Within HSE06 on r2SCAN geometries, an O atom (bonded to 3 In and 1 Ga; 2.91 Å from the defect) at an O vacancy holding one H (charge +1; as H on metal; the missing O was bonded to 1 In and 2 Ga; nearest metals Ga at 1.8 Å, Ga at 2.2 Å, In at 2.3 Å, In at 3.2 Å and Ga at 3.2 Å) in a-In-Ga-O (cation ratio In:Ga = 3:1) (remark: such values missed their lab check; a learned potential made the glass) is found to have a quadrupole coupling C_Q of ¹⁷O of -1.88 MHz. a shorted TiC/BaTiO3/TiC ferroelectric capacitor (tetragonal P4mm film, all layers (001)-oriented) (16 cation planes thick, ending in TiO2 below and BaO above, rock-salt TiC strained to fit the film, abrupt single-domain model, polarized away from the top interface, planes counted from the interface that the polarization points away from) was studied in r2SCAN+rVV10 (remark: not checked against measurements; the electrode is strained by up to 8.2%), where its out-of-plane polar cation-anion offset in cation plane 13 equals 0.11 Å, its out-of-plane polar cation-anion offset in cation plane 14 equals 0.11 Å, its out-of-plane polar cation-anion offset in cation plane 15 equals 0.13 Å and its out-of-plane polar cation-anion offset in cation plane 16 equals 0.01 Å. the acid dissociation [RuF3(H2O)3] ⇌ [RuF3(OH)(H2O)2]⁻ + H⁺ in water was studied in r2SCAN-D4/SMD//B3LYP-D4 with 12 explicit outer waters (remark: the same calculation in ωB97M-V/SMD missed its lab check; the method's mean absolute error on like measurements is 2.6 log units), where its pKa at 25 °C equals 4.6. the SOF3 + F channel of gas-phase SOF4 dissociation was studied in r2SCAN-D4//ωB97X-D3(BJ) (remark: not checked against measurements), where its bond dissociation energy at 0 K equals 3.54 eV. the gas-phase dissociative ionization e⁻ + FeCpCl(CO)2 → FeCp(CO)2⁺ + Cl + 2 e⁻ was studied in PBE0-D3(BJ)//ωB97X-D3(BJ) (remark: not checked against measurements), where its thermochemical threshold energy at 0 K equals 9.87 eV. An O atom (bonded to 2 In and 1 Ga; 3.99 Å from the defect) at interstitial H (charge -1; as a hydroxyl; nearest metals Ga at 2.4 Å, Zn at 2.6 Å, In at 2.6 Å, Ga at 3.0 Å and Ga at 3.1 Å) in a-InGaZnO4 at a low density of 4.75 g/cm³ was studied in LAK on r2SCAN geometries (remark: such values missed their lab check; a learned potential made the glass; metals trap two of the electrons, and in HSE06 such forms are almost never as stable as charge +1; includes a lasting rearrangement of the glass), where its quadrupole coupling C_Q of ¹⁷O equals 3.58 MHz. O2 adsorbed on bare Si0.5Ge0.5(100), with buckled dimers (p(2×2)) (coverage 0.82 per nm², intact) was studied in RPBE-D3//r2SCAN+rVV10 (remark: the same calculation in r2SCAN+rVV10 missed its lab check; one random arrangement of the alloy; at best metastable, as a reacted form is lower in r2SCAN+rVV10), where its adsorption energy (negative if bound) equals -1.81 eV. polar orthorhombic (Pca21) Hf0.5Zr0.5O2 with Fe on 12.5% of the cation sites and compensating vacancies on 3.12% of the O sites (stress-free, one quasi-random Hf14Zr14Fe4O62 cell, uniform polarization reversal with oxygen crossing the cation planes, through Pbcm) was studied in r2SCAN+rVV10 (remark: not checked against measurements; includes an atom's hop to another site; an electronic state is unsure), where its switching barrier equals 129.4 meV per formula unit, its energy of the reversed state relative to the start, with the dopants left in place equals 20.0 meV per formula unit and its spontaneous polarization (half the charge switched along c) equals 72.6 μC/cm². Pd5ZnP [P4/mmm] ((001) top surface, current along [100], single crystal with fully diffuse surfaces) was studied in r2SCAN + a Boltzmann size-effect model (remark: not checked against measurements; its bulk resistivity comes from a calculation that missed its lab check), where its square-wire resistivity at 295 K (5 nm wide) equals 42.2 μΩ cm, its square-wire resistivity at 295 K (10 nm wide) equals 27.3 μΩ cm and its square-wire resistivity at 295 K (20 nm wide) equals 19.8 μΩ cm. Within rev-vdW-DF2 on r2SCAN+rVV10 geometries, the reaction Si-O + NH3 → Si-NH2 + H-O of one molecule with one Si-O bond in amorphous Al2SiO5 (at one 1.61 Å bond picked as typical, with the attacked Si bonded to 4 O, and the leaving O to 1 Si and 1 Al at an angle of 150° to the bond) (remark: barely checked against measurements; a learned potential made the glass; other bonds change too; probably about 0.2 eV too low, to judge by coupled cluster on molecules; the search is unsure in glasses with a metal; the highest of 2 saddles; includes the molecule's move from another atom, where it may react more easily; the attacked bond doesn't fully break; a higher saddle may lie on the way) is found to have an activation barrier (from the molecule's lowest state beside the bond) of 0.99 eV. Within r2SCAN+rVV10, wurtzite AlN with 8.33% La on the cation sublattice, the La atoms filling neighboring basal planes in turn (stress-free, Al44La4N48 cell) is found to have a static permittivity perpendicular to c (at fixed strain) of 9.67 and a static permittivity along c (at fixed strain) of 10.96. Within dielectric-dependent range-separated hybrid r2SCAN, substitutional Cl on the N site (Cl_N) in freestanding monolayer h-BN (remark: such values missed their lab check) is found to have a transition level above valence band (+2/+1) of 0.94 eV, a transition level relative to the vacuum level (+2/+1) of -6.91 eV, a transition level above valence band (+1/0) of 1.43 eV, a transition level relative to the vacuum level (+1/0) of -6.41 eV, a transition level above valence band (0/-1) of 6.69 eV and a transition level relative to the vacuum level (0/-1) of -1.15 eV. Within transition-state theory on r2SCAN+rVV10, the reaction O-H* + WF6 → O-WF5* + HF at a full inhibitor layer of aniline (bound by aniline + OH* → C6H6N* + H2O; 4.5 per nm²), less one molecule per cell, on amorphous Al2O3 with 7.2 OH per nm² (1.11 nm² cell, gas at 10 Pa) (remark: not checked against measurements; from a constrained structure, not a true saddle; one patch of a glass that a learned potential made; other bonds change too; the slab has a lower form; the true top may be higher; with estimated vibrations) is found to have a log10 of the net rate per site in s⁻¹, ignoring competing reactions (250 °C) of -8.9, a log10 of the net rate per site in s⁻¹, ignoring competing reactions (400 °C) of -7.1 and a log10 of the net rate per site in s⁻¹, ignoring competing reactions (550 °C) of -5.9. Within rev-vdW-DF2//r2SCAN+rVV10, the etch step (*Ge)(*Si)SiCl2 + Cl(g) → (*Si)SiCl3 + *Ge• (Cl• breaking the Si-Ge back bond, from the Si side; once the site has reacted with 1 Cl2; Ge in place of one of the site's Si neighbours) on Si(100)-(2×1) slab fully Cl-capped at the dimers, one Cl per dimer atom (1.18 nm² cell) (remark: r2SCAN+rVV10 missed its lab check on barriers; includes the strain of a crowded layer; semilocal DFT tends to lower or remove radicals' barriers; without the halogen atom's spin-orbit coupling) is found to have a transition-state energy (relative to the separated reactants) of -0.52 eV. SrTiO3 in the perovskite structure with 1 La and 1 Al substituting for Sr and Ti, respectively, per 4 f.u. (lowest arrangement found, (001) film clamped to the lattice of SrVO3, space group P2, pseudocubic axes a ≤ b) was studied in r2SCAN+rVV10 (remark: not checked against measurements; for one orientation of the dopants), where its lattice constant a equals 3.818 Å, its lattice constant b equals 3.818 Å, its lattice constant c equals 3.918 Å, its volume per formula unit equals 57.13 Å³ and its mean bond angle at the anions that join octahedra equals 171.7 degrees. The Si-vacancy pair (SiZr–VZr) in monoclinic zirconium dioxide (in the lowest form on its migration path) was studied in DFT (PBEsol) (remark: a rival form or path lies close; not checked against measurements), where its lowest principal value of the elastic dipole (positive if it expands the crystal) (charge -4, Fermi level at the valence band top) equals 5.1 eV, its middle principal value of the elastic dipole (positive if it expands the crystal) (charge -4, Fermi level at the valence band top) equals 8.3 eV and its highest principal value of the elastic dipole (positive if it expands the crystal) (charge -4, Fermi level at the valence band top) equals 23.5 eV. one Ne atom on free-standing monolayer h-BN with a divacancy (in its physisorption well) was studied in HSE06-D3(BJ) on r2SCAN+rVV10 geometries, where its theoretical gap between the filled and empty levels at Γ (in a periodic sheet of 70 atoms) equals 3.51 eV. The reaction HfCpCl3 → C5H4Cl3Hf* + H* (by C-H scission; HfCpCl3 = trichloro(cyclopentadienyl)hafnium) on bare (110) face of molybdenum (1.12 nm² cell) was studied in rev-vdW-DF2//r2SCAN+rVV10 (remark: not checked against measurements; other bonds change too), where its reaction energy (from the separated reactants to the adsorbed products, with the surface annealed) equals -3.19 eV. Within transition-state theory on rev-vdW-DF2//r2SCAN+rVV10, the reaction Ru(PhEt)(Et-chd) → Ru(PhEt)* + Et-chd (Ru(PhEt)(Et-chd) = (1-ethyl-1,4-cyclohexadiene)(ethylbenzene)ruthenium) on Cu2O(100) surface bearing 5.6 bridging OH groups per nm², representing the native oxide of copper (1.43 nm² cell, gas at 10 Pa) (remark: this method missed its lab check on sticking probabilities; a higher saddle may lie on the way; a lower path may exist; crowded by its periodic images; with estimated vibrations) is found to have a Arrhenius activation energy of the reaction from the adsorbed state (250 °C) of 2.47 eV and a log10 of the rate constant of the reaction from the adsorbed state in s⁻¹ (250 °C) of -11.7. The reaction In* + F* + Hacac(g) → In(acac)* + HF(g) at a top In atom (originally bonded to 6 F) on InF3(01-12) (1.17 nm² cell) was studied in r2SCAN+rVV10 (remark: not checked against measurements), where its reaction energy of the ligand's uptake equals -0.41 eV. Within RPBE, a Cu atom occupying an Al lattice site (CuAl) in niobium trialuminide [I4/mmm, #139] (the 4d Al site, D022 structure) (remark: not checked against measurements) is found to have a formation energy relative to that of Cu's most stable site (extreme Al-rich limit, where a native defect costs no energy) of 0.99 eV, a formation energy relative to that of Cu's most stable site (extreme Nb-rich limit, where a native defect costs no energy) of 0.00 eV and a formation energy relative to that of Cu's most stable site (chemical potentials midway between their two extremes) of 0.00 eV. The Mg-vacancy pair (MgSi–VN) in beta-silicon nitride [P6_3/m, #176] (charge -2, spin 1/2, on the N site with 3 Si at a mean 1.73 Å, about Cs symmetry, nucleus: N with 3 Si at 1.72 to 1.78 Å, 4.5 Å from the atom with the most spin) was studied in r2SCAN on HSE06 geometries, where its quadrupole coupling eQVzz/h of ¹⁴N equals -2.13 MHz and its net spin on the atom (in its Voronoi cell) equals 0.086 electrons. the gas-phase dissociation BH2(NHtBu) → BH2 + NHtBu was studied in r2SCAN-D4//ωB97X-D3(BJ) (remark: not checked against measurements), where its bond dissociation energy at 0 K equals 5.54 eV. gaseous WH2Cl2⁻ (anion of: dichlorodihydridotungsten) was studied in ωB97M-V//ωB97X-D3(BJ), where its ground-state spin multiplicity equals 4. the bimolecular gas-phase addition [Ta((CH3)3CN)(N(CH3)2)3] + N2H4 → [Ta((CH3)3CNH)(N(CH3)2)3(NH2NH)] was studied in ωB97X-D3(BJ), where its reaction entropy at 298 K and 1 bar equals -197.9 J/(mol K) and its zero-point contribution to the reaction enthalpy equals 8.7 kJ/mol. the reaction Ni(Cp)* → Ni* + (Cp)* on Al/Ni-terminated NiAl(110) precovered with 12.8 Al per nm² (0.94 nm² cell) was studied in harmonic transition-state theory on r2SCAN+rVV10//rev-vdW-DF2 (remark: the same calculation in rev-vdW-DF2 missed its lab check on clean surfaces' barriers; the surface itself rearranges; the barrier may be too high, as the path starts above the reactants' lowest state; the saddle is mainly another motion than the bond's breaking), where its log10 of the backward rate constant in s⁻¹ (300 °C, per site at unit coverages) equals 1.4. a shorted capacitor of polar (Pca21) Hf0.5Zr0.5O2 (111) between Ru(0001) electrodes (6 cation planes thick, ordered alloy, hcp Ru strained to fit the film, abrupt single-domain model, polarization counted from cubic fluorite, with W in place of all the outermost cations and 1 O added for each outermost cation at its top interface, polarized toward the top interface) was studied in r2SCAN+rVV10 (remark: not checked against measurements; the film became distorted at an interface), where its shift of the top interface's electron barrier from the stoichiometric interface's equals -0.65 eV. An O atom (bonded to 4 In; 3.65 Å from the defect) at an O vacancy (charge +2; the missing O was bonded to 3 In; nearest metals In at 2.0 Å, In at 2.3 Å, In at 2.7 Å, In at 3.2 Å and In at 3.3 Å) in a-In-Zn-O (cation ratio In:Zn = 5:1) was studied in HSE06 on r2SCAN geometries (remark: such values missed their lab check; a learned potential made the glass), where its quadrupole coupling C_Q of ¹⁷O equals 2.31 MHz. gaseous Ti(OMe) (name: methoxotitanium) was studied in B2GP-PLYP-D3(BJ)//ωB97X-D3(BJ) (remark: not checked against measurements), where its anion vertical detachment energy equals 0.75 eV. the isolated neutral Ar–Xe diatomic system (lowest electronic state found, relative to the separate atoms) was studied in scalar-relativistic CCSD(T) (remark: the same calculation in r2SCAN missed its lab check on noble gases' repulsion below 80 eV), where its interaction energy (0.9 Å apart) equals 273.2 eV, its interaction energy (1 Å apart) equals 191.5 eV, its interaction energy (1.1 Å apart) equals 135.8 eV, its interaction energy (1.2 Å apart) equals 96.37 eV, its interaction energy (1.3 Å apart) equals 68.22 eV and its interaction energy (1.4 Å apart) equals 49.20 eV. Within HSE06 hybrid DFT, H in an interstitial position (H_i) in alpha-beryllium oxide (charge +1) (remark: its small supercell probably lowers the symmetry; rough, as an atom is too loosely held to be harmonic) is found to have a stretching force constant between H and O (the nearest O) of 50.7 eV/Å², a stretching force constant between H and Be (the nearest Be) of 3.3 eV/Å², a stretching force constant between H and Be (the 2nd to 3rd nearest Be) of 2.0 eV/Å², a stretching force constant between H and Be (the 4th nearest Be) of 1.9 eV/Å², a stretching force constant between H and O (the 2nd to 3rd nearest O) of -0.7 eV/Å² and a stretching force constant between H and O (the 4th nearest O) of -0.7 eV/Å². the gas-phase reaction SnCl3(OPh) → SnCl3 + OPh was studied in a collision-limit estimate on ωB97M-V//PBE0-D3(BJ) (remark: not checked against measurements), where its log10 of an upper bound on the high-pressure rate constant in s⁻¹ (200 °C) equals -6.4, its log10 of an upper bound on the high-pressure rate constant in s⁻¹ (300 °C) equals -1.9 and its log10 of an upper bound on the high-pressure rate constant in s⁻¹ (400 °C) equals 1.2.